Simulation summary

* Nb1 Ni1 Ta1 (space group #46): MS-PBEl formation enthalpy -0.22 eV/atom
* CsKC8N6 (space group Cm): DFT-r2SCAN formation enthalpy 0.03 eV/atom
* Ba4 Po1 Te3 (space group #221): DFT-PBEsol formation enthalpy -1.73 eV/atom
* Al1 O6 Sc3 (space group #164): SevenNet-l3i5 (machine-learned potential) formation enthalpy -3.14 eV/atom